DFT results

| formula | symmetry | case | method | remark | result |
|---|---|---|---|---|---|
| reaction TaCp(CO)3* → TaCp(CO)2* + CO* on Al-terminated Al3Ta(110) | - | - | r2SCAN+rVV10//rev-vdW-DF2 | this method puts whole depositions too far uphill | energy change of the surface reaction, each species adsorbed on its own -0.13 eV |
| Fe–Rh pair (neutral atoms, isolated) | - | lowest electronic state found, positive when Rh carries the partial positive charge | scalar-relativistic r2SCAN | - | permanent dipole moment (PDM) at R = 2 Å 0.03 D |
| gas-phase SH⁺ formation via e⁻ + Sn(SH)₂ → Sn(SH) + SH⁺ + 2e⁻ | - | - | B2GP-PLYP-D3(BJ)//ωB97X-D3(BJ) | not checked against measurements | thermochemical threshold at 0 K 13.40 eV |
| CH₃C(O)CHC(CH₂)O adsorbed on the Ru(101̄1) surface | - | - | r2SCAN+rVV10//rev-vdW-DF2 | the same calculation in rev-vdW-DF2 missed its lab check | ΔE_f (vs. CH₄(g), H₂O(g), H₂(g)) 3.43 eV |
| dissociation of adsorbed CH₃CH₂CH₂C into adsorbed CH₃CH₂CHC and H on Ir(211) | - | - | optB88-vdW//rev-vdW-DF2 | not checked against measurements | energy change of the surface reaction, each species adsorbed on its own -0.25 eV |
| wet-etch step in which H₃PO₄ in water breaks the Si-N bond of the SiCN cluster model Si(CH₃)₂(NH₂)-NHSiH₃ | - | with 3 extra explicit water molecules and 1 M etchant, via an associative route | r2SCAN-D4/SMD//B3LYP-D4 | this method missed its lab check; the change with temperature is unreliable; ωB97M-V's Si-N barriers are far below those from measured etch rates | log10 of the Eyring rate constant per bond (s⁻¹) at 80 °C and 1 M etchant 8.0; log10 of the Eyring rate constant per bond (s⁻¹) at 160 °C and 1 M etchant 8.1 |
| CaZrO₃ crystallized in a perovskite lattice | - | epitaxial (110) film, in-plane biaxial strain of +2%, orthorhombic Pnma, pseudocubic a ≤ b, monodomain, 0 K, strain held fixed | PBEsol | not checked against measurements | orientationally averaged static dielectric constant 53.8; static out-of-plane permittivity 32.4; static dielectric constant along a 31.7; static dielectric tensor component ε_bb 31.7; static k value in the c direction 98.0 |
| gas-phase ligand-exchange reaction SiH₂Cl₂ + AlCl₃ → SiHCl₃ + AlHCl₂ | - | - | PBE0-D3(BJ)//ωB97X-D3(BJ) | not checked against measurements | enthalpy change of the reaction at 298 K 50.3 kJ/mol |
| GaMe3 adsorbed on Si(100)-(2×1), with one OH and one H on each dimer, and every OH on the same side of the row | - | 0.85 intact molecules per nm² | r2SCAN+rVV10 | not checked against measurements | energy of adsorption, negative when adsorption is favorable -0.90 eV |
| monoclinic Ga₂O₃ | C2/m | monoclinic β-gallia structure with a > c > b and β = 104°, tensile loading in the [101̄] direction, all other stresses zero | HSE06 on r2SCAN geometries | past the first instability in r2SCAN; on a coarse k-mesh that may miss the band edges | band gap at the r2SCAN maximum stress 3.56 eV |
| saturated AlN(101̄0) with one Al–NH₂ bond per topmost Al and one N–H bond per topmost N | - | band of the bend of NH bonded to three Al (the lower in wavenumber of 2 such; 2 modes per cell) at the reacting site before the step N-H* + HfCl4 → N-HfCl3* + HCl, cell area 0.9 nm² | PBEsol | not checked against measurements; rough, from few k-points | IR intensity per cell summed over both in-plane directions 650 km/mol |
| the gas-phase dissociative ionization e⁻ + PtOBr2 → PtBr2⁺ + O + 2 e⁻ | - | - | PBE0-D3(BJ)//ωB97X-D3(BJ) | not checked against measurements; a ground state's spin is unsure | thermochemical threshold at 0 K 12.58 eV |
| one Li atom on free-standing monolayer 1H-TaS2 with one Ta vacancy | - | - | r2SCAN+rVV10 on rev-vdW-DF2 geometries | not checked against measurements; a trap on the path costs more to leave; noisy, as this method makes the sheet falsely magnetic | cross-layer diffusion barrier starting at the landing site 0.30 eV |
| gaseous Mo(NtBu)2Br | - | name: bromobis(tert-butylimido)molybdenum | binary-encounter-Bethe (BEB) theory on Hartree-Fock orbitals with an ωB97M-V threshold | not checked against measurements; Hartree-Fock's electronic state may differ from DFT's | k_iz (Maxwellian, T_e = 2 eV) 9.2e-16 m³/s; k_iz (Maxwellian, T_e = 3 eV) 6.7e-15 m³/s; k_iz (Maxwellian, T_e = 5 eV) 4.2e-14 m³/s; k_iz (Maxwellian, T_e = 10 eV) 2.2e-13 m³/s |
| cubic ordered In₀.₇₅Al₀.₂₅As | P4̄3m | substitutional Zr impurity at the In site, atomically ordered alloy | HSE06 | - | shortest Zr–As separation, defect charge +1 2.60 Å; magnitude of the Zr displacement from its lattice site for defect charge +1 0.02 Å |
| 3C-SiC | - | substitutional Na impurity at the C site | HSE06 | not converged with the cell's size; a less sure level; a charge may not be stable | (+2/+1) double donor level above the valence band 1.65 eV; (+2/+1) double donor level below the conduction band 0.58 eV |
| extra Ge atom in FSG dielectric (SiOF) (7% F) | - | defect charge 0, energetically preferred site of each cell, arithmetic mean over cells | HSE06 on r2SCAN geometries | not checked against measurements; the glass is a bond-switching model | solution energy relative to a free Ge atom -0.60 eV |
| the product complex of the gas-phase ligand exchange WOF4 + Zn(C2H5)2 → WO(C2H5)F3 + Zn(C2H5)F | - | singlet | PBE0-D3(BJ)//ωB97X-D3(BJ) | not checked against measurements | enthalpy minus the summed enthalpies of the isolated reactants, all at 298 K -82.5 kJ/mol |
| breaking of the Si-O bond in a cluster model of SiO₂, Si(OSiH₃)₂F-OSiH₃, on reaction with OH⁻ in the aqueous phase | - | with 3 extra explicit water molecules and 1 M etchant, via an associative route | PBE0-D3(BJ)/SMD//B3LYP-D4 | this method missed its lab check | activation free energy at 25 °C (largest rise from the reactants or any earlier minimum) 46.5 kJ/mol; log10 of the Eyring rate constant per bond (s⁻¹) at 25 °C and 1 M etchant 4.6 |
| wurtzite Al₀.₇₅Sc₀.₂₅N with 12.5% La on the cation sublattice | - | unstressed, disorder represented by a single Al₃₀Sc₁₂La₆N₄₈ quasirandom cell | r2SCAN+rVV10 | - | stiffened longitudinal acoustic velocity along c 7.97 km/s |
| Si (Fd-3m) with As on 3.12% of the Si sites (1.5×10²¹ cm⁻³) | - | periodic array of neutral dopants, at the undoped r2SCAN lattice, no spin-orbit coupling | HSE06 on r2SCAN geometries | not checked against measurements | host-core-aligned shift of the valence band maximum (VBM) with doping -0.099 eV; valence-band-edge spectral weight after doping 98 %; As character of the VBM 3.1 %; ΔE_C on doping (host-core aligned) -0.146 eV; remaining spectral weight at the bottom of the conduction band 94 %; arsenic character of the conduction band edge 6.9 % |
| Gd-doped polar orthorhombic ZrO₂ (Pca2₁) with Gd on 6.25% of cation sites and charge-compensating vacancies on 1.56% of O sites | - | (111) layer strained biaxially by 0%, random alloy modelled by a single Zr₃₀Gd₂O₆₃ SQS, no domain walls, long axis as 1 and polarization direction as 3, fluorite taken as the nonpolar reference | r2SCAN+rVV10 | not checked against measurements | C11 352 GPa; C22 378 GPa; C33 383 GPa; C23 132 GPa; C13 115 GPa; C12 147 GPa |
| Sc–Pd pair (neutral atoms, isolated) | - | lowest state found, referenced to the free atoms | scalar-relativistic ωB97M-V | not checked against measurements | interaction potential at an internuclear distance of 2 Å -1.244 eV |
| amorphous Ga-Zn-O with Ga:Zn = 1:5 | - | Zn atom (bonded to 4 O; 2.58 Å from the defect) at interstitial H (charge -1; as a hydroxyl; nearest metals Zn at 2.4 Å, Zn at 2.4 Å, Zn at 2.6 Å, Zn at 2.6 Å and Zn at 2.7 Å) | HSE06 on r2SCAN geometries | such values missed their lab check; a learned potential made the glass; metals trap two of the electrons, and in HSE06 such forms are almost never as stable as charge +1; includes a lasting rearrangement of the glass | ⁶⁷Zn NMR quadrupolar coupling parameter C_Q 23.8 MHz |